Task: estimate the r2SCAN on HSE06 geometries result for the Sc<sub>La</sub> defect in hexagonal lanthana (charge +1, spin 1/2, about Cs symmetry, nucleus: La with 7 O at 2.33 to 2.77 Å, 2.77 Å from the atom with the most spin, mean of 2 alike) (remark: the isotropic part lacks core polarization).
Answer: isotropic ¹³⁹La hyperfine coupling a -16.3 MHz and axial ¹³⁹La hyperfine coupling b (A∥ = a + 2b) -1.03 MHz